{"formula": "vanadium at the coincidence-lattice interface of copper (111) with the titanium-terminated (111) face of TiN", "case": "most energetically favourable site, 1 impurity atom per 0.66 nm², cell matching 4:3, misorientation 30°, strain on TiN -2.4%/-2.4%", "xc": "r2SCAN", "remark": "an idealized interface, with no sites tried inside the TiN", "shortest V-Ti distance from the solute [Å]": 2.45, "shortest V-Cu distance from the solute [Å]": 2.48, "q_Bader of the V solute [e]": 0.66, "atomic magnetic moment of the V solute, Hirshfeld partitioning [Bohr magnetons]": 1.79, "Voronoi cell volume of the V solute [Å3]": 12.8}